Computed values

When Zn on Ta's site in amorphous TaB2 (mean over sites) is calculated with DFT (r2SCAN) (remark: not checked against measurements; a learned potential made the glass; only 1 site gave a value; sites were chosen for an easy hop of the host's atom), the ΔQ relative to Ta self-diffusion (ΔEm − Eb, vacancy mechanism, Eb > 0 for attraction) is -2.07 eV.

We ran PBEsol on r2SCAN geometries on Zn on Ta's site in amorphous Ru50Ta50 (mean over sites) (remark: the same calculation in r2SCAN missed its lab check; a learned potential made the glass; only 2 sites gave a value; sites were chosen for an easy hop of the host's atom) and found that its ΔQ relative to Ta self-diffusion (ΔEm − Eb, vacancy mechanism, Eb > 0 for attraction) is -0.61 eV.